DFT results

At the r2SCAN level, Y3Fe7Cu2 (R-3m) shows a first-neighbor distance r(Fe–Fe) of 2.52 Å, a shortest Fe–Cu bond length of 2.53 Å, a shortest Y–Cu bond length of 2.95 Å and a shortest Y–Fe bond length of 2.95 Å.
According to r2SCAN, cubic Ba2RhTiO6 (Fm-3m) has a log-log slope of magnetic moment versus volume of 0.20 and an inverse volume compressibility of 178 GPa.
At the r2SCAN level, orthorhombic Ca2Pt3 (Cmce) shows a real part of the dielectric function at 633 nm of 2.5 and an imaginary permittivity ε″ at 633 nm of 14.
At the r2SCAN level, monoclinic Ca3Zn2Ge4 (C2/m) shows a plasma frequency of 2.86 eV, an rms electron group velocity at E_F of 6.32 ×10⁵ m/s, a product of electrical resistivity ρ and carrier mean free path λ of 39.0 ×10⁻¹⁶ Ω m², a smallest principal plasma frequency of 1.94 eV, a maximum plasma energy ħω_p of 3.33 eV and a best-axis ρλ of 29.8 ×10⁻¹⁶ Ω m².
At the r2SCAN level, tetragonal MgPdIn5 (P4/mmm) shows an interband ε_2 at 3 eV of 7.4 and an interband ε_2 at 5 eV of 2.8.
At the r2SCAN level, hexagonal Ti5Si3B (P6_3/mcm) shows a V/N of 14 Å³ per atom.
According to r2SCAN, monoclinic Pd4AuSn (C2/m) has an interband ε_2 at 0.5 eV of 44, an interband ε_2 at 0.75 eV of 42, an interband ε_2 at 1 eV of 33, an interband ε_2 at 1.25 eV of 27, an interband ε_2 at 1.5 eV of 22 and an interband ε_2 at 2 eV of 16.
According to r2SCAN+U, cubic CeMn3Cr4O12 (Im-3) has a shortest Mn–O bond length of 1.93 Å, a shortest Cr–O bond length of 1.98 Å and a shortest Ce–O bond length of 2.63 Å.
According to r2SCAN, Y2NiGa2 (C2/m) has a C11 of 125 GPa, a C12 of 55.6 GPa, a C13 of 52.6 GPa, a C22 of 147 GPa, a C23 of 70.4 GPa and a C33 of 135 GPa.
At the r2SCAN level, hexagonal TaVGeC (P6_3mc) shows a shortest V–C bond length of 2.07 Å, a shortest Ta–C bond length of 2.18 Å and a shortest V–Ge bond length of 2.58 Å.
At the r2SCAN level, Y6AsSe5 (C2/m) shows a L* (CIELAB colour) of 65, an a* coordinate in CIELAB color space of 26, a b* (CIELAB color) of 50 and a metric chroma C*_ab of 56.
At the r2SCAN shifted to the HSE06 gap level, triclinic sodium tricyanomethanide (P-1) shows an energy at which direct absorption first reaches 1 per micrometre of 5.02 eV, a calculated absorption onset energy minus bandgap of 0.11 eV, an energy at which direct absorption first reaches 10 per micrometre of 6.02 eV, a direct absorption coefficient at 589 nm of 0.00 per μm and an ideal PCE at 0.5 μm absorber thickness (direct transitions only) of 0.0 %.